Task: estimate the rev-vdW-DF2 result for the band of the Si-H stretch of SiH bonded to three Si (one mode per cell) at the reacting site before the step Si-H* + HfCl4 → Si-HfCl3* + HCl on (110) face of silicon with one hydrogen atom chemisorbed on each outermost atom (1.3 nm² cell).
Answer: harmonic normal-mode frequency 2071 cm-1

Q: What does PBEsol at r²SCAN's lattice give for the carbon-oxygen pair (C_Si–O_C) in 4H-silicon carbide in P63mc (4H polytype, charge +2, Cs symmetry, local vibrational mode: the highest of 2)?
A: The mode frequency (harmonic) is 1032 cm-1.

Task: estimate the PBEsol at r²SCAN's lattice result for Sc on Al's site next to interstitial H in wurtzite AlN in P63mc (charge -1, Cs symmetry, local vibrational mode: the 2nd highest of 3).
Answer: mode frequency (harmonic) 1491 cm-1

Q: What does GGA-PBEsol give for N on Ge's site next to P on Ge's site in diamond-cubic Ge in Fd-3m (at the measured lattice, charge 0, C3v symmetry, local vibrational mode: the 2nd highest of 3, 2-fold degenerate)?
A: The vibrational wavenumber in the harmonic approximation using a cell with 64 sites and a single k point is 343 cm-1.